First-principles data

According to PBEsol, Cd substituting for Zn (site 3 of 3) in Zn7Al (space group P-6m2) (1 in 21) has an electronic DOS in a window of about ±0.4 eV centered on the Fermi energy of 0.224 states/eV per atom.
At the HSE06 level, a neutral missing silicon atom (V_Si) (site 5 of 6) in trigonal TiPt3Si6 (titanium platinum silicide) (space group P3m1) (30-atom supercell) shows an electronic DOS in a window of about ±0.4 eV centered on the Fermi energy of 0.312 states/eV per atom.
According to PBEsol, N substituting for C (site 2 of 8) in Hf3Ta4NbC8 (space group Cm) (1 in 24) has an electronic DOS in a window of about ±0.4 eV centered on the Fermi energy of 0.282 states/eV per atom.
According to r2SCAN, a neutral V-on-Pd antisite in Ti3VPdSi3 (space group Pm) (32-atom cell) has an electronic DOS in a window of about ±0.4 eV centered on the Fermi energy of 0.719 states/eV per atom.
According to PBEsol, Cs4Mg2Pb2As3P (space group Fmm2) has an electronic DOS in a window of about ±0.4 eV centered on the Fermi energy of 0.221 states/eV per atom and a mixing energy relative to Cs2MgPbP2 and Cs2MgPbAs2 in the P-4m2 structure of 0.149 meV per atom.
According to HSE06, silver-site lithium (Li_Ag) in rhombohedral Ca-Ag-Zn-Ga compound Ca4Ag2ZnGa (space group R-3m) (1 out of 8) has an electronic DOS in a window of about ±0.4 eV centered on the Fermi energy of 0.519 states/eV per atom.
According to HSEsol, magnesium-site bismuth (Bi_Mg) in rhombohedral Mg2TiIn3S8 (magnesium titanium indium sulfide) (space group R-3m) (1 out of 4) has an electronic DOS in a window of about ±0.4 eV centered on the Fermi energy of 0.163 states/eV per atom, a spin polarisation near the Fermi level of 34.84 %, a total magnetic moment per cell of 2.422 μ_B and a largest atomic spin magnetic moment of 0.931 μ_B.
According to BEEF-vdW, Se substituting for P in La6AsP2Te3 (space group P-1) (1 in 8) has an electronic DOS in a window of about ±0.4 eV centered on the Fermi energy of 0.520 states/eV per atom.
According to HISS, a neutral missing tin atom (V_Sn) in monoclinic Pd-Cu-Sn compound Pd4Cu3Sn2 (space group C2/m) (36-atom supercell) has an electronic DOS in a window of about ±0.4 eV centered on the Fermi energy of 0.236 states/eV per atom.
According to optB88-vdW, tetragonal Mg-Ir-Zn compound Mg6IrZn (space group I4/mmm) has an electronic DOS in a window of about ±0.4 eV centered on the Fermi energy of 0.322 states/eV per atom.
At the r2SCAN+D3(BJ)-ATM level, a neutral platinum-on-rhodium antisite (Pt_Rh) in orthorhombic CdPtRh2O6 (cadmium platinum rhodium oxide) (space group Cmmm) (30-atom supercell) shows an electronic DOS in a window of about ±0.4 eV centered on the Fermi energy of 0.540 states/eV per atom.
According to LDA, cubic Ta3SiGe4 (space group P-43m) has an electronic DOS in a window of about ±0.4 eV centered on the Fermi energy of 0.778 states/eV per atom.
According to MS1, a neutral copper-on-rhodium antisite (Cu_Rh) in tetragonal Rh-Cu compound Rh4Cu5 (space group I4/mmm) (27-atom supercell) has an electronic DOS in a window of about ±0.4 eV centered on the Fermi energy of 0.998 states/eV per atom.
According to AM05, hexagonal Zr2Ge (zirconium germanide) (space group P-62m) has an electronic DOS in a window of about ±0.4 eV centered on the Fermi energy of 0.746 states/eV per atom.
At the GAM level, cubic Y-Ni-Al compound Y3Ni6Al2 (space group Im-3m) shows an electronic DOS in a window of about ±0.4 eV centered on the Fermi energy of 0.682 states/eV per atom.
According to r2SCAN+SOC, a neutral scandium-on-indium antisite (Sc_In) in hexagonal Sc4InN3 (scandium indium nitride) (space group P6_3/mmc) (48-atom supercell) has an electronic DOS in a window of about ±0.4 eV centered on the Fermi energy of 0.357 states/eV per atom.
According to BEEF-vdW, a neutral missing titanium atom (V_Ti) (next to 4 Ni, 6 Si and 2 Ti) in monoclinic HfTi3Ni3Si5 (hafnium titanium nickel silicide) (space group Pm) (24-atom supercell) has an electronic DOS in a window of about ±0.4 eV centered on the Fermi energy of 0.638 states/eV per atom.
At the BEEF-vdW level, a neutral missing antimony atom (V_Sb) in orthorhombic Y5Ir2Sb (yttrium iridium antimonide) (space group Fmmm) (32-atom supercell) shows an electronic DOS in a window of about ±0.4 eV centered on the Fermi energy of 0.900 states/eV per atom.
According to HSE06, iridium-site cobalt (Co_Ir) in monoclinic ScIrO4 (scandium iridium oxide) (space group P2_1/c) (1 out of 8) has an electronic DOS in a window of about ±0.4 eV centered on the Fermi energy of 0.025 states/eV per atom, a spin polarisation near the Fermi level of -7.86 %, a total magnetic moment per cell of 4 μ_B and a largest atomic spin magnetic moment of 1.074 μ_B.
According to SG4, a neutral germanium-on-silicon antisite (Ge_Si) (site 5 of 7) in monoclinic GeSi7C7Sn (space group Cm) (48-atom supercell) has an electronic DOS in a window of about ±0.4 eV centered on the Fermi energy of 0.078 states/eV per atom.
At the optB88-vdW level, Mn substituting for Ta in TaCo2 (space group Fd-3m) (12.5% Mn) shows an electronic DOS in a window of about ±0.4 eV centered on the Fermi energy of 1.415 states/eV per atom, a spin polarisation near the Fermi level of -12.05 %, a total magnetic moment per cell of 8.414 μ_B and a largest atomic spin magnetic moment of 2.763 μ_B.
At the PBEsol level, a neutral missing titanium atom (V_Ti) (next to 10 Al and 2 Ti) in orthorhombic Ti-Ni-Al compound Ti4NiAl7 (space group Immm) (36-atom supercell) shows an electronic DOS in a window of about ±0.4 eV centered on the Fermi energy of 0.615 states/eV per atom.
According to LDA, monoclinic W3P (tungsten phosphide) (space group C2) has an electronic DOS in a window of about ±0.4 eV centered on the Fermi energy of 0.603 states/eV per atom.
At the SOGGA level, a neutral missing indium atom (V_In) (site 3 of 3) in monoclinic In5S7 (indium sulfide) (space group C2/m) (36-atom supercell) shows an electronic DOS in a window of about ±0.4 eV centered on the Fermi energy of 0.083 states/eV per atom.